Simulation summary

## AlSiAsSe [P3m1]
r2SCAN+rVV10 results
exfoliation energy: 15.4 meV Å⁻²
E_exfol/atom: 46 meV/atom
interlayer binding energy for an energetically more favourable stacking: 16.4 meV Å⁻²
work function difference ΔΦ between the two faces of the monolayer: 0.77 eV

## hafnium vanadium telluride HfVTe4 [P2/m]
r2SCAN+rVV10 results
exfoliation energy: 22.2 meV Å⁻²
E_exfol/atom: 94 meV/atom
monolayer DOS at E_F: 0.34 per eV per atom
single-layer work function Φ: 5.22 eV
net magnetic moment of the monolayer: 1.5 μB per formula unit

## KGeF3 [P21/m]
r2SCAN+rVV10 results
exfoliation energy: 18.1 meV Å⁻²
E_exfol/atom: 46 meV/atom
ionization potential of the 2D sheet: 6.55 eV
single-layer electron affinity: 1.41 eV

## PdO2 [R-3m]
r2SCAN+rVV10 results
exfoliation energy: 25.8 meV Å⁻²
E_exfol/atom: 69 meV/atom
interlayer binding energy for an energetically more favourable stacking: 26.6 meV Å⁻²
ionization potential of the 2D sheet: 7.93 eV